First-principles data

amorphous Si2N2O, reaction Si-N + CH3OH → Si-OCH3 + H-N of one molecule with one Si-N bond, at one 1.74 Å bond picked for a low product, with the attacked Si bonded to 1 O and 3 N, and the leaving N to 3 Si at angles of 115° and 121° to the bond, at the transition state by r2SCAN+rVV10 (remark: a learned potential made the glass; the attacked bond doesn't fully break) => Bader charge of the attacked Si 3.14 e, Bader charge of the leaving N -2.15 e, Bader charge of the molecule's O -1.36 e, Bader charge of the transferred H 0.56 e
hydrogenated amorphous SiCN with 21 atomic percent hydrogen (simulated as Si$_{46}$N$_{32}$C$_{26}$H$_{28}$), reaction Si-H + HBr → Si-Br + H2 of one molecule with one Si-H bond, at one 1.5 Å bond picked as typical, with the attacked Si bonded to H at 1.50, C at 1.82, C at 1.84 and C at 1.88 Å, and the leaving H to 1 Si, with the molecule beside it, before it reacts by r2SCAN+rVV10 (remark: the glass is a bond-switching model; other bonds change too) => Bader charge of the attacked Si 2.76 e, Bader charge of the leaving H -0.68 e, Bader charge of the molecule's Br -0.09 e, Bader charge of the transferred H 0.10 e
organosilicate glass (SiCOH) with one methyl group to each Si (modelled as Si22C22O33H66), reaction Si-O + H2S → Si-SH + H-O of one molecule with one Si-O bond, at one 1.61 Å bond picked as typical, with the attacked Si bonded to 3 O and 1 C, and the leaving O to 2 Si at an angle of 149° to the bond, before the molecule comes by r2SCAN+rVV10 (remark: the glass is a bond-switching model) => Bader charge of the attacked Si 3.15 e, Bader charge of the leaving O -1.65 e
amorphous SiOₓ with x = 1.75 (modelled as Si40O70), reaction Si-Si + NH3 → Si-NH2 + H-Si of one molecule with one Si-Si bond, at one 2.35 Å bond picked as typical, with the attacked Si bonded to 3 O and 1 Si, and the leaving Si to 3 O and 1 Si at angles of 102°, 103° and 132° to the bond, in the product by r2SCAN+rVV10 (remark: the glass is a bond-switching model; other bonds change too) => Bader charge of the attacked Si 3.22 e, Bader charge of the leaving Si 3.15 e, Bader charge of the molecule's N -1.67 e, Bader charge of the transferred H -0.68 e
silicon-rich amorphous SiN:H network in which H makes up 13% of the atoms (Si$_{52}$N$_{56}$H$_{16}$ cell), reaction Si-H + NH3 → Si-NH2 + H2 of one molecule with one Si-H bond, at one 1.49 Å bond picked for a low transition state, with the attacked Si bonded to 2 H and 2 N, and the leaving H to 1 Si, before the molecule comes by r2SCAN+rVV10 (remark: the glass is a bond-switching model) => Bader charge of the attacked Si 2.90 e, Bader charge of the leaving H -0.68 e
amorphous ZrSiO4, reaction Si-O + H2 → Si-H + H-O of one molecule with one Si-O bond, at one 1.65 Å bond picked as typical, with the attacked Si bonded to 4 O, and the leaving O to 1 Si and 2 Zr at angles of 98° and 139° to the bond, before the molecule comes by r2SCAN+rVV10 (remark: a learned potential made the glass) => Bader charge of the attacked Si 3.22 e, Bader charge of the leaving O -1.50 e
organosilicate glass (SiCOH) with one methyl group to three Si (modelled as Si30C10O55H30), reaction Si-CH3 + HBr → Si-Br + CH4 of one molecule with one Si-CH3 bond, at one 1.83 Å bond picked for a low transition state, with the attacked Si bonded to 3 O and 1 C, and the leaving C to 3 H and 1 Si at angles of 110°, 110° and 112° to the bond, before the molecule comes by r2SCAN+rVV10 (remark: the glass is a bond-switching model) => Bader charge of the attacked Si 3.17 e, Bader charge of the leaving C -0.77 e
amorphous SiOCN with 11 at.% H (Si$_{40}$O$_{40}$N$_{18}$C$_{10}$H$_{14}$ model), reaction Si-N + H2S → Si-SH + H-N of one molecule with one Si-N bond, product state of a bond of 1.74 Å taken as typical, attacked Si having 2 O and 2 N neighbours, leaving N having 3 Si neighbours at 107° and 124° from the bond by r2SCAN+rVV10 (remark: the glass is a bond-switching model) => Bader charge of the attacked Si 3.06 e, Bader charge of the leaving N -1.97 e, Bader charge of the molecule's S -0.62 e, Bader charge of the transferred H 0.43 e